With r²SCAN+rVV10//rev-vdW-DF2, we obtain for CH3CH* → CH2CH* + H* on the Al-terminated Ni2Al3(10-11) surface (remark: the same calculation in rev-vdW-DF2 missed its lab check) an activation barrier from the adsorbed reactant of 1.09 eV. With DD-PBE0 on HSE06 geometries, we obtain for Re on the Al site in sapphire (aluminium oxide) (charge +2, spin 1, about C1 symmetry, nucleus: Re with 6 O at 1.88 to 2.00 Å, part of the defect and with the most spin) a net spin on the atom (in its Voronoi cell) of 1.483 electrons. Calculations on a Cl atom (bonded to Si) of intact adsorbed SiCl4 on bare cubic TaN(100), distorted (coverage 0.65 per nm²) with RPBE ΔSCF on r²SCAN+rVV10 geometries (remark: not checked against measurements; the thin slab distorts; the surface is metastable, as it has a lower form; partly dissociated, with a bond stretched by over 18%; the slab is probably too thin, so it may be 0.4 eV off; at best metastable, as a reacted form is lower) yield a core-level Cl 2p3/2 binding-energy shift (relative to Cl bonded to Si in gaseous SiCl4, after adding the adsorbate-free surface's work function) of -3.70 eV. With DD-r²SCAN, we obtain for the C-B pair (C_Si–B_Si) in beta-trisilicon tetranitride [P63/m] (spin state with total moment 2 μB for defect charge +1 and 1 μB for defect charge 0, metastable form of the defect at charge +1) (remark: from an extrapolated curve; such values missed their lab check) a relaxation energy (charge +1, from the geometry of charge 0) of 0.97 eV and a Huang Rhys factor (charge +1, from the geometry of charge 0) of 15. With RPBE//rev-vdW-DF2, we obtain for the reaction 7 Al(CH3CH(CH2)CH3)3(g) + ZrBr4(g) → ZrAl3(s) + 4 Al(CH3CH(CH2)CH3)2Br(g) + 13 CH3C(CH2)CH3(g) + 13/2 H2(g) (remark: this method missed its lab check, putting depositions too far uphill) an electronic reaction energy of 4.81 eV, a reaction free energy with each gas at 1 bar (200 °C) of -8.03 eV, a reaction free energy with each gas at 1 bar (300 °C) of -10.32 eV and a reaction free energy with each gas at 1 bar (400 °C) of -12.62 eV. Calculations on the O-O pair (O_N–O_N) in h-boron nitride [P63/mmc] (in the -1 charge state with spin 1/2, roughly C1 point symmetry, at the measured lattice) with PBEsol on HSE06 geometries yield a net spin on all the B atoms of 0.82 electrons, a net spin on all the N atoms of 0.09 electrons and a net spin on all the O atoms of 0.08 electrons. With DFT-r2SCAN, we obtain for the Cl-O pair (Cl off-centre on a vacant Ir site and O off-centre on a vacant Ir site) in Ir (iridium) [Fm-3m] (108-site cell, pair separation 3.04 Å (lattice sites 3.85 Å apart), no host neighbours in common, CN(Cl–Ir) = 3, CN(O–Ir) = 3) a change in the relaxation volume on pairing of 0.6 Å³, a largest displacement of a host atom of 0.13 Å, a Bader charge of Cl of -0.31 e, a shortest Cl-Ir distance of 2.31 Å, a displacement of Cl off the lattice site of 0.65 Å and a Bader charge of O of -0.80 e. With r²SCAN+rVV10, we obtain for anatase TiO2 with 1 Be for Ti and 2 Sb for Ti in 16 formula units (lowest arrangement found, stress-free, space group P1, the ideal anatase cell's axes a ≤ b) (remark: not checked against measurements; the cell is polar, so this may be a frozen ferroelectric's response; includes local shifts around the defects) an ionic polarization from formal charges of 7.9 μC/cm². Calculations on Te on the Se site in ordered Mg0.125Zn0.875Se [F-43m] (ordered alloy, 16e site, CN = 4 (Zn), mean bond 2.47 Å, μi set to the pure elemental phases) with DFT-HSE06 (remark: not checked against measurements) yield a formation energy with Fermi level in mid gap of 0.70 eV, a most stable charge with Fermi level in mid gap of 0.00 e and a formation energy with Fermi level at valence band top (charge 0) of 0.70 eV. With ωB97M-V//ωB97X-D3(BJ), we obtain for the gas-phase oxidative addition MoHCp(CO)2 + CH4 → MoH2(CH3)Cp(CO)2 (remark: this method missed its lab check on transition metals' reaction enthalpies; the path may end in a higher isomer of the product) a reaction enthalpy at 298 K of -5.5 kJ/mol, a Gibbs energy of reaction at 100 °C and 1 bar of 50.5 kJ/mol, a Gibbs energy of reaction at 200 °C and 1 bar of 65.3 kJ/mol, a Gibbs energy of reaction at 300 °C and 1 bar of 79.9 kJ/mol and a Gibbs energy of reaction at 400 °C and 1 bar of 94.1 kJ/mol. With PBE0-D3(BJ) on r²SCAN+rVV10 geometries, we obtain for the reaction Ge-Se + H2O → Ge-OH + H-Se of one molecule with one Ge-Se bond in amorphous GeSe2 (at one 2.4 Å bond picked for a low product, with the attacked Ge bonded to 4 Se, and the leaving Se to 1 Se and 1 Ge at an angle of 108° to the bond) (remark: a learned potential made the glass; a higher saddle may lie on the way) a calculated gap of the cell at Γ (at the transition state) of 2.00 eV. With r²SCAN+rVV10, we obtain for (Zn, Hf) co-doped layered hexagonal GaN with 8.33% Zn and 8.33% Hf on the cation sites, layers held flat (in-plane cell vectors of the wurtzite phase's (0001) plane scaled by +2% biaxial strain, one special quasi-random Ga40Zn4Hf4N48 cell) a mean Bader charge of Ga of 1.70 e, a mean Bader charge of Zn of 1.13 e, a mean Bader charge of Hf of 2.37 e and a mean Bader charge of N of -1.70 e. With r²SCAN+rVV10, we obtain for a gain peak (mostly the scissor of NH2 bonded to Al; the higher in wavenumber of 2 such) in the infrared difference spectrum (after less before, reacting groups only, field normal to the surface, 20 cm-1 line width) of the step N-H* + N-Hf(NH2)3* → (N)2Hf(NH2)2* + NH3 (earlier: HfCl4 binds at N-H and loses Cl as HCl, then NH3 replaces the grafted group's Cl with NH2, releasing HCl (three times)) on AlN(10-10) surface with each top-layer Al capped by one NH2 and each top-layer N by one H (lateral cell size 0.9 nm²) (remark: not checked against measurements; the product may have lower forms) an infrared intensity gained (per cell, as that of one line of the same height) of 8.4 km/mol. Calculations on S on C's site next to S on C's site in 4H-SiC [P63mc] (4H polytype, charge 0, Cs symmetry) with RPBE at r²SCAN's lattice yield a mean distance from S to 3 Si neighbours (for the defect's S) of 2.171 Å. Calculations on a short-circuited Ir(111)/Hf0.5Zr0.5O2(111)/Ir(111) capacitor with the film in the ferroelectric Pca2_1 phase (6 cation planes thick, ordered alloy, fcc Ir strained to fit the film, abrupt single-domain model, polarization counted from cubic fluorite, with 1/2 O added for each outermost cation at its top interface, at the bottom electrode) with TASK on r²SCAN+rVV10 geometries (remark: the same calculation in r2SCAN+rVV10 missed its lab check; includes any change in the interface's bonding) yield a change in the electron barrier on polarization switching (pointing away from the electrode minus toward it) of -0.11 eV. Calculations on an intermediate formed when RhCl(PF3)2 undergoes gas-phase ligand exchange with SiH(CH3)3 to yield RhH(PF3)2 and SiCl(CH3)3 (S = 0, has the new Rh–H bond and the Rh–Cl bond to be cleaved, lacks the other reacting bonds) with ωB97M-V//ωB97X-D3(BJ) (remark: not checked against measurements) yield an enthalpy at 298 K relative to the separated reactants of -96.8 kJ/mol.